Computed values

At the hybrid DFT (HSE06) level, TaWGe (tantalum tungsten germanide) (P-62m, hexagonal) shows a density of states within about 0.2 eV of the Fermi level of 0.231 states/eV per atom. According to DFT (PBEsol), the intermetallic Nb5Pt4Cu (110) surface (P4/mmm, tetragonal) (3.9 Å film) (remark: doubtful) has a density of states within about 0.2 eV of the Fermi level of 1.204 states/eV per atom. According to HISS+SOC, an isolated sheet of Zr2TaSe6 (zirconium tantalum selenide) (R-3, rhombohedral) (1 layer) (remark: doubtful: the average over energy may be far from the value at the Fermi level itself, and can even change the other way) has a density of states within about 0.2 eV of the Fermi level of 0.331 states/eV per atom. According to HSE12s, the (001) surface of ZrGa2Al3 (C2/c) (15.6 Å film) has a density of states within about 0.2 eV of the Fermi level of 0.239 states/eV per atom. According to optB88-vdW, the strontium mononitride (110) surface (C2/m, monoclinic) (9.0 Å film) has a density of states within about 0.2 eV of the Fermi level of 0.705 states/eV per atom. At the DFT (r2SCAN) level, the Zr2NbCN2 (10-10) surface (P-3m1, trigonal) (11.1 Å film) shows a density of states within about 0.2 eV of the Fermi level of 0.371 states/eV per atom. At the DFT (r2SCAN) level, the intermetallic Y3Cu2Zn4 (001) surface (C2/m, monoclinic) (7.6 Å film) shows a density of states within about 0.2 eV of the Fermi level of 0.917 states/eV per atom. At the r2SCAN+SOC level, the intermetallic SrZn2Al5 (010) surface (Immm, orthorhombic) (7.3 Å film) (remark: doubtful) shows a density of states within about 0.2 eV of the Fermi level of 0.469 states/eV per atom. At the HISS level, the (110) surface of Hf2TaMoSi2 (Pmc21) (9.7 Å film) shows a density of states within about 0.2 eV of the Fermi level of 0.389 states/eV per atom. At the DFT (PBEsol) level, NpFe2Ge2 (neptunium iron germanide) (I4/mmm, tetragonal) (remark: doubtful) shows a density of states within about 0.2 eV of the Fermi level of 2.425 states/eV per atom, a spin polarisation near the Fermi level of 75.17 % and a largest spin moment on one atom of 3.354 μB. At the HSEsol level, intermetallic Ca2Cu2Ga (C2/c, monoclinic) shows a density of states within about 0.2 eV of the Fermi level of 0.459 states/eV per atom. At the DFT (r2SCAN) level, RbMoTeO6 (P312) shows a density of states within about 0.2 eV of the Fermi level of 0.209 states/eV per atom. According to HSEsol, a film with its surfaces parallel to the (010) planes of intermetallic CaNiAl (about 8 Å thick (on the ordered crystal's own axes), with Pt for the outermost Ni) has a density of states within about 0.2 eV of the Fermi level of 0.335 states/eV per atom. According to r2SCAN-L, an isolated sheet of BiTeSe4 (P-1, triclinic) (1 layer) has a density of states within about 0.2 eV of the Fermi level of 0.688 states/eV per atom. At the rev-vdW-DF2 level, an isolated sheet of TaNi2S3 (tantalum nickel sulfide) (P21/m, monoclinic) (1 layer) shows a density of states within about 0.2 eV of the Fermi level of 0.793 states/eV per atom. At the DFT (PBEsol) level, the (11-20) surface of HfTiPd4Al2 (P-6m2) (4.2 Å film) shows a density of states within about 0.2 eV of the Fermi level of 0.951 states/eV per atom.